Calculated properties

[r2SCAN+rVV10] MoKrI3 (#194): magnetic moment per atom = 0.0 μ_B/atom
[r2SCAN+U] HgMn3O6 (#10): magnetic moment per atom = 0.0 μ_B/atom